First-principles data

According to transition-state theory on optB88-vdW//r²SCAN+rVV10, the reaction C6H9* + H2O → hexyne + OH* at a full inhibitor layer of 3-hexyne (bound by hexyne → C6H9* + ½ H2; 3.3 per nm²) on clean (110) facet of Mo (1.54 nm² slab cell, gas phase at 10 Pa) (remark: r2SCAN+rVV10 missed its lab check on layers' densities and losses) has a k_B T² d ln k/dT for the reaction from the adsorbed state at 250 °C of 0.36 eV, a log10 of the rate constant from the adsorbed state in s⁻¹ at 250 °C of 9.8, a log10 of the backward rate constant (s⁻¹) at 250 °C of 4.2, an Arrhenius activation energy for desorption of the gaseous product at 250 °C of 1.88 eV, a log10 of the first-order rate constant for desorption of the gaseous product in s⁻¹ at 250 °C of 1.9 and a log10 of the reaction probability at 250 °C of -5.9.